{"compound": "γ-trisilicon tetranitride", "space_group": "Fd-3m", "method": "PBEsol+D3(BJ)", "remark": "doubtful: it includes the strain energy of another functional's geometry", "ΔE relative to P63/m [meV/atom]": 27.07}
{"compound": "cadmium monosulfide", "space_group": "P63mc", "system": "at the lattice parameters of CdSe", "method": "HSE06@PBE", "calculated band gap [eV]": 1.8, "measured": "unstrained CdS (P63mc): band gap = 2.5 eV (298 K)"}